Ta2NbBiO10 (Pm) / PBEsol (remark: doubtful: it includes the strain energy of another functional's geometry) / energy of formation: -2.29 eV per atom
Ag₅CuSn₂ (Pm, No. 6) / PBE / energy of formation: 0.01 eV per atom